Relaxed structures from a DFT study of Be on Al's site next to Sc on Al's site in AlN (P63mc)

They can include metastable forms, forms that only their symmetry keeps from distorting, and reference structures, such as a clean host or a free molecule. Many lattices were held, and may come from another functional. Learned potentials proposed many of the starting structures, and made any amorphous part.

A supercell with the defect (78 Al, 1 Be, 80 N and 1 Sc atoms, charge -1), relaxed in r2SCAN:
160
Lattice="-12.4285 0 0 6.2142 -5.3817 9.9579 -1.5536 13.4542 0" pbc="T T T"
Al -6.211 1.79 -0.001
Al -3.11 1.79 0
Al -7.766 4.489 -0.001
Al -1.556 4.488 0.001
Al -12.429 7.177 0.002
Al -9.323 7.181 0.001
Al -10.89 9.894 0.002
Al -7.774 9.871 0.001
Al -4.654 9.873 0.001
Al -1.539 9.895 0.002
Be -12.429 12.472 0.032
Al -6.215 12.556 0.001
N -9.166 1.88 1.848
N -0.155 1.88 1.849
N -12.428 12.367 1.806
N -7.767 -0.898 1.907
N -4.661 -0.902 1.905
N -1.554 -0.897 1.907
N -6.185 1.797 1.898
N -3.137 1.798 1.899
N -10.874 4.479 1.901
N -7.745 4.513 1.897
N -4.663 4.49 1.895
N -1.575 4.513 1.899
N -9.315 7.165 1.901
N -6.209 7.185 1.895
N -3.119 7.174 1.897
N 0 7.164 1.902
N -10.857 9.821 1.904
N -1.571 9.822 1.905
N -7.767 9.862 1.902
N -4.663 9.867 1.901
Sc -10.875 0.856 2.332
Al -7.726 0.901 2.486
Al -4.661 0.892 2.494
Al -1.595 0.903 2.486
Al -9.29 3.616 2.487
Al -6.209 3.59 2.487
Al -3.114 3.592 2.486
Al -0.029 3.616 2.486
Al -10.873 6.276 2.49
Al -7.755 6.29 2.492
Al -4.665 6.279 2.489
Al -1.564 6.291 2.492
Al -9.312 8.955 2.495
Al -6.212 8.974 2.491
Al -3.119 8.959 2.494
Al 0 8.96 2.486
Al -10.878 11.618 2.458
Al -1.55 11.619 2.458
Al -7.771 11.655 2.491
Al -4.658 11.658 2.491
N -9.32 -1.803 4.379
N -6.213 -1.802 4.395
N -3.109 -1.8 4.395
N -0.002 -1.802 4.379
N -7.761 0.897 4.39
N -4.661 0.895 4.394
N -1.561 0.898 4.39
N -9.315 3.594 4.39
N -6.213 3.588 4.389
N -3.111 3.59 4.39
N -0.004 3.594 4.39
N -7.762 6.282 4.389
N -4.665 6.279 4.387
N -1.558 6.282 4.393
N 1.556 6.278 4.391
N -9.313 8.963 4.399
N -6.214 8.969 4.388
N -3.117 8.965 4.398
N 0 8.963 4.389
N 1.554 0.894 4.456
Al -7.772 -0.902 4.97
Al -4.661 -0.9 4.98
Al -1.549 -0.901 4.97
Al 1.554 -0.909 4.977
Al -9.318 1.796 4.983
Al -6.213 1.796 4.984
Al -3.11 1.796 4.983
Al -0.003 1.795 4.982
Al -7.763 4.492 4.988
Al -4.664 4.49 4.987
Al -1.558 4.488 4.983
Al 1.555 4.484 4.979
Al -9.315 7.169 4.989
Al -6.213 7.18 4.994
Al -3.116 7.171 4.99
Al 0 7.173 4.982
Al -7.76 9.858 4.998
Al -4.669 9.86 4.998
Al -1.556 9.863 4.972
Al 1.556 9.862 4.973
N -6.204 -3.598 6.902
N -3.117 -3.597 6.902
N 0 -3.591 6.872
N 3.107 -3.592 6.872
N -7.77 -0.898 6.873
N -4.661 -0.895 6.876
N -1.552 -0.897 6.872
N 1.554 -0.908 6.883
N -6.213 1.795 6.881
N -3.11 1.797 6.881
N -0.007 1.8 6.884
N 3.116 1.801 6.884
N -7.763 4.491 6.883
N -4.664 4.489 6.883
N -1.556 4.486 6.881
N 1.554 4.484 6.879
N -9.315 7.167 6.882
N -6.213 7.182 6.879
N -3.114 7.168 6.883
N 0 7.17 6.882
Al -6.214 -1.795 7.465
Al -3.108 -1.794 7.465
Al -0.001 -1.799 7.467
Al 3.108 -1.799 7.467
Al -7.766 0.897 7.469
Al -4.661 0.897 7.472
Al -1.556 0.898 7.468
Al 1.555 0.897 7.451
Al -6.214 3.592 7.478
Al -3.113 3.594 7.476
Al -0.001 3.592 7.472
Al 3.114 3.595 7.475
Al -7.747 6.288 7.515
Al -4.681 6.287 7.516
Al -1.561 6.28 7.478
Al 1.56 6.279 7.477
Al -3.105 8.961 7.467
Al 0 8.967 7.466
Al 3.105 8.961 7.467
Al -6.214 8.941 7.559
N -1.536 -4.49 9.354
N 1.553 -4.486 9.363
N 4.643 -4.49 9.355
N -6.218 -1.781 9.357
N -3.103 -1.781 9.356
N 0 -1.794 9.367
N 3.107 -1.795 9.368
N -4.66 0.896 9.371
N -1.553 0.903 9.366
N 1.554 0.9 9.359
N 4.659 0.899 9.367
N -6.214 3.581 9.373
N -3.112 3.591 9.371
N 0 3.595 9.37
N 3.111 3.595 9.37
N -7.73 6.293 9.388
N -4.698 6.292 9.388
N -1.561 6.283 9.376
N 1.561 6.284 9.375
N -4.66 -4.516 9.469
Al -6.236 -3.59 9.93
Al -3.085 -3.59 9.93
Al -4.66 -0.902 9.954
Al 1.553 -0.894 9.952
Al 0.002 1.8 9.952
Al 3.107 1.802 9.954
Al -3.15 7.171 9.956
Al 3.15 7.171 9.955
